| formula | symmetry | system | theory | remark | result |
|---|---|---|---|---|---|
| bare Ru(0001) surface | - | band of the torsion of CH3 bonded to three Ru (one mode per cell) at the reacting site after the step NMe2* → NMe* + CH3* (earlier: NMe2 is adsorbed alone), 1.0 nm² cell | r2SCAN+rVV10 | not checked against measurements; the product may have lower forms | integrated IR absorption intensity per cell, polarised along the surface normal 0.0 km/mol |
| amorphous In-Ga-Zn oxide (In:Ga:Zn = 1:3:6) | - | O atom (bonded to 2 Ga and 1 Zn; 3.10 Å from the defect) at an O vacancy holding one H (charge -1; as H on metal; the missing O was bonded to 1 Ga and 3 Zn; nearest metals Zn at 1.5 Å, Ga at 1.7 Å, Zn at 2.0 Å, Zn at 2.3 Å and Ga at 3.4 Å) | DFT (r2SCAN) | not checked against measurements; a learned potential made the glass; metals trap two of the electrons, and in HSE06 such forms are almost never as stable as charge +1; without the cell's charged background, about 0.2 eV higher per unit of positive charge; with the core hole its sign may differ | initial-state chemical shift of the O 1s binding energy from its mean in the defect-free film -0.28 eV; O 1s binding energy shift without final-state effects, relative to the same atom in the absence of the defect -0.12 eV |
| α-Al2O3 | R-3c | F on O's site, net spin 1 μB at charge 0 and 0 μB at charge -1 | hybrid DFT (HSE06) | one charge is never the lowest (negative U); it has rearranged away from the named sites; one vibration describes it poorly; from an extrapolated curve; such barriers missed their lab check, and real ones can be far lower | classical electron trapping barrier from configuration-coordinate potential energy curves, defect charge 0 before capture 0.24 eV; activation barrier for capture of an electron at charge 0, Marcus model 0.15 eV; Marcus barrier for hole capture in charge state -1 2.35 eV |
| the reaction Al(C2H5)I2* → AlI2* + C2H5* on Al/Cu-terminated η2-CuAl(001) (axes b < c < a) | - | - | RPBE//rev-vdW-DF2 | this method puts whole depositions too far uphill | reaction energy at infinite separation of the adsorbed species 0.22 eV |
| rutile TiO2 | - | Pd_Ti center, charge +2, spin 1, about Cs symmetry, nucleus: Ti with 6 O at 1.82 to 2.18 Å, 2.18 Å from the atom with the most spin, mean of 2 alike | hybrid DFT (HSE06) | hardly checked against measurements for such a metal; a lower, rearranged state exists | ⁴⁷Ti isotropic hyperfine coupling constant 1.16 MHz; A_dip(⁴⁷Ti) (A∥ = A_iso + 2A_dip) -0.05 MHz |
| Gd-doped antipolar orthorhombic Pbca HfO2 with 6.25% Gd on the cation sites and 1.56% charge-compensating O vacancies on the O sites | - | clamped to the polar phase's (111) plane at +2% biaxial strain, in its own lowest orientation, one quasi-random Hf30Gd2O63 cell | r2SCAN+rVV10 | - | V per cation 34.25 Å³; average in-plane stress (positive = tensile, negative = compressive) 7.3 GPa |
| CH2C(CH2)NCHCH* → CH2C(CH2)N* + C2H2* on the Ni/Si-terminated NiSi(010) surface (b < a < c) | - | - | rev-vdW-DF2 | this method missed its lab check | ETS − EIS, with the adsorbed reactant as initial state 0.80 eV |
| SiH2I2* → SiH2I* + I* on Br-precovered, Si-terminated Mo3Si(110) (7.4 Br/nm²) | - | 1.35 nm² cell | harmonic transition-state theory on optB88-vdW//rev-vdW-DF2 | the same calculation in rev-vdW-DF2 missed its lab check on clean surfaces' barriers; the layer rearranges into a higher form than its reference, and a lower one may exist | log10 of the forward rate coefficient in s⁻¹ at 200 °C -6.6; log10 of the forward rate coefficient in s⁻¹ at 300 °C -3.3; log10 of the forward rate coefficient in s⁻¹ at 400 °C -1.0; log10 of the reverse rate constant in s⁻¹ at 300 °C, per site at unit coverages 8.3 |